DFT results

Within DFT-r2SCAN, an Y-for-Sr substitution (YSr) (site 1 of 2) in Ag2F2SeSr2Te in P4mm (1 in 8) is found to have a cell length a of 4.216 Å, a lattice parameter c of 9.586 Å, an average nearest-neighbor distance at the 4-coordinate dopant site of 2.300 Å and a relative variation of the volume per atom of -0.682 %.

In experiments on TaS2 (R3m), a = 3.335, c = 35.85 Å (hR6, hexagonal cell). Within rVV10, 6R-TaS2 in R3m is found to have a cell length a of 3.382 Å and a lattice parameter c of 36.01 Å.